DFT results

Q: What does r2SCAN ΔSCF on r2SCAN+rVV10 geometries give for a surface Zn atom (bonded to 4 O; 1.3 Å below the adsorbate-free surface's top heavy atom; one of 2 alike) beside the adsorbed product of the step O-H* + ZnMe2 → O-ZnMe* + CH4 on hydroxyl-covered wurtzite-type ZnO(0001) bearing 5.6 bridge-bonded OH groups per square nanometer (surface coverage 0.92 nm⁻²) (remark: its lab check passed, but had no case like this; the slab has an unscreened polarization field; the product may have lower forms)?
A: The final-state (screening) part of the Zn 2p3/2 shift (relative to the substrate's own line) is 0.10 eV.